Calculated properties

We ran r²SCAN on a dilute B solute on Si's site in Hf2AlSi2 (Immm) (remark: with a chemical potential of 0.0 eV for the replaced atom) and found that its heat of solution from its element is 0.24 eV.
When a dilute Y solute in rhombohedral Bi (R-3m) is calculated with r2SCAN+rVV10 (remark: it replaces Bi), the heat of solution from its element is -0.83 eV, the heat of solution at saturation is 1.46 eV and the change of volume is -10.7 Å³ per solute atom.
When dilute B substituting for Si (B(Si)) in Ni₁₆Si₇Ti₆ (Fm3̄m, #225) is calculated with r²SCAN (remark: with a chemical potential of -1.51 eV for the replaced atom), the heat of solution from its element is -0.43 eV.
We ran r²SCAN on a dilute Ga impurity in niobium arsenide (NbAs) (I4₁md, #109) (remark: it replaces As; with a chemical potential of -1.25 eV for the replaced atom) and found that its heat of solution from its element is 0.82 eV.
We ran r²SCAN on a dilute Rh solute in YNi2Si (Pnma) (remark: it replaces Ni; with a chemical potential of -0.34 eV for the replaced atom) and found that its heat of solution from its element is -1.01 eV.
When a dilute Sr impurity in Co₃Ru (P6̄m2, #187) is calculated with r²SCAN (remark: it replaces Co; with a chemical potential of 0.0 eV for the replaced atom), the heat of solution from its element is 3.65 eV.
We ran r²SCAN on a dilute In impurity in beta-SV₃ (remark: it replaces S; with a chemical potential of -2.64 eV for the replaced atom) and found that its heat of solution from its element is 1.78 eV.
We ran r²SCAN on a dilute Cu impurity in hexagonal zirconium monophosphide (P6₃/mmc, #194) (remark: it replaces Zr; with a chemical potential of -2.98 eV for the replaced atom) and found that its heat of solution from its element is 0.56 eV.
When a dilute P solute in 3R-CaSi2 (R-3m) is calculated with r²SCAN (remark: it replaces Si; with a chemical potential of -0.07 eV for the replaced atom), the heat of solution from its element is -0.33 eV.
We ran r²SCAN on a dilute Mn impurity in AlCaPt (Pnma, #62) (remark: it replaces Al; with a chemical potential of -0.78 eV for the replaced atom) and found that its heat of solution from its element is 0.16 eV.
When a dilute Mn impurity in iridium oxide (IrO₂) (P4₂/mnm, #136) is calculated with r²SCAN (remark: it replaces Ir; with a chemical potential of -0.65 eV for the replaced atom), the heat of solution from its element is -3.50 eV.
When a dilute Al impurity in KSbO3-type Ir₃La₃O₁₁ is calculated with r²SCAN (remark: it replaces Ir; with a chemical potential of -0.71 eV for the replaced atom), the heat of solution from its element is -5.98 eV.
When a dilute Zr impurity in Cu₄Ge₄Y₃ (Immm, #71) is calculated with r²SCAN (remark: it replaces Y; with a chemical potential of -2.07 eV for the replaced atom), the heat of solution from its element is -1.48 eV.
We ran r²SCAN on a dilute Ba solute in Pt3Si (Pnma) (remark: it replaces Si; with a chemical potential of -2.41 eV for the replaced atom) and found that its heat of solution from its element is 1.66 eV.
We ran r²SCAN on a dilute Ir impurity in CHf₆O (P3̄1c, #163) (remark: it replaces O; with a chemical potential of -5.67 eV for the replaced atom) and found that its heat of solution from its element is 0.55 eV.
We ran r2SCAN+rVV10 on a dilute substitutional O dopant (O(C)) in rhombohedral graphite (carbon) (R3̄m, #166) and found that its heat of solution from its element is 2.98 eV, its heat of solution at saturation is 5.05 eV, its change of volume is -0.3 Å³ per solute atom and its strongest binding with a neighbouring vacancy is 7.08 eV.